Calculated properties

PBEsol on r2SCAN+rVV10 geometries gives (Lu + F)-doped rutile TiO2 (16-f.u. cell, 1 Ti replaced with Lu, 1 O replaced with F) (energetically most favorable arrangement found, stress-free monoclinic cell (Cm), referred to ideal rutile axes with a ≤ b) (remark: not checked against measurements; the rutile cell can't hold a distortion that may lower it) a ⟨Z*aa⟩ of Ti of 6.03 e, a bb component of the Born effective charge tensor averaged over Ti sites of 6.03 e, an avg. Ti Born effective charge (BEC, cc component) of 7.40 e, a ⟨Z*aa⟩ of Lu of 4.38 e, a bb component of the Born effective charge tensor averaged over Lu sites of 4.38 e and an avg. Lu Born effective charge (BEC, cc component) of 4.84 e.